Computed values

r2SCAN+rVV10 run on MgNi2Bi (P3) finished: formation energy = -0.08 eV atom⁻¹